DFT results

| Compound | System | Functional | Remark | C_Q (e²qQ/h) of ⁶⁷Zn [MHz] |
|---|---|---|---|---|
| InGaZnO₄ (amorphous, low density, 5.24 g/cm³) | Zn atom (bonded to 4 O at 1.91 to 2.08 Å), defect-free, melt-quenched sample 1 | LAK on r²SCAN geometries | such values missed their lab check; a learned potential made the glass | 24.9 |